transition-state theory on optB88-vdW//r2SCAN+rVV10 run on NH2/NH-terminated amorphous Si3N4 (4.3 NH2/nm², 4.3 NH/nm²), reaction N-H* + MoCl5 → N-MoCl4* + HCl at a full inhibitor layer of benzotriazole (bound by benzotriazole + NH2* → C6H4N3* + NH3; 3.4 per nm²), less one molecule per cell,, surface cell area 1.16 nm², p = 10 Pa (remark: not checked against measurements; from a constrained structure, not a true saddle; its edge-sharing tetrahedra may be unusually reactive; one patch of a glass that a learned potential made; the products lie above the transition state; the slab has a lower form; with estimated vibrations) finished: Arrhenius parameter Ea for the rate constant from the adsorbed state at 400 °C = 0.54 eV, log10[k(400 °C)/s⁻¹] for the adsorbed precursor state reacting = 9.2, log10 of the reaction probability at 400 °C = -0.2
transition-state theory on r2SCAN+rVV10 run on non-crystalline SiO2 with 4.1 surface OH groups per square nanometer, reaction butanal → C4H8O* (in which the surface's O-Si bond parts), surface cell area 1.45 nm², p = 10 Pa (remark: this method missed its lab check on sticking probabilities; one patch of a glass that a learned potential made; the slab has a lower form; with estimated vibrations) finished: Arrhenius parameter Ea for the rate constant from the adsorbed state at 250 °C = 1.88 eV, log10 of the prefactor of the reaction from the adsorbed state in s⁻¹ at 250 °C = 12.0, log10[k(250 °C)/s⁻¹] for the adsorbed precursor state reacting = -6.1, decadic logarithm of the reverse reaction rate constant, k in s⁻¹, at 250 °C = -8.2, log10 of the reaction probability at 250 °C = -13.7
transition-state theory on r2SCAN+rVV10 run on bare tungsten(110), reaction Mo(PhEt)2 → C16H19Mo* + H* (by C-H scission; Mo(PhEt)2 = bis(ethylbenzene)molybdenum), surface cell area 1.13 nm², p = 10 Pa (remark: this method missed its lab check on sticking probabilities; a lower, reacted state exists; crowded by its periodic images; the adsorbed molecule has a nearly broken bond) finished: Arrhenius parameter Ea for the rate constant from the adsorbed state at 250 °C = 0.59 eV, log10 of the prefactor of the reaction from the adsorbed state in s⁻¹ at 250 °C = 11.2, log10[k(250 °C)/s⁻¹] for the adsorbed precursor state reacting = 5.5
transition-state theory on optB88-vdW//r2SCAN+rVV10 run on bare ruthenium(0001), reaction MoCl5 → MoCl4* + Cl* at a full inhibitor layer of pyridine (bound by pyridine → pyridine*; 2.5 per nm²), less one molecule per cell,, surface cell area 1.57 nm², p = 10 Pa (remark: not checked against measurements; with estimated vibrations) finished: Arrhenius parameter Ea for the rate constant from the adsorbed state at 400 °C = 0.17 eV, log10[k(400 °C)/s⁻¹] for the adsorbed precursor state reacting = 12.0, decadic logarithm of the reverse reaction rate constant, k in s⁻¹, at 400 °C = 9.7, log10(r_fwd / s⁻¹) per site at 400 °C, reverse reaction neglected = 4.1